Computed values

1. monoclinic RbTlOsCl$_{6}$ (No. 5): r²SCAN+rVV10 hole effective mass at 24° from the normal to the ab plane 32 mₑ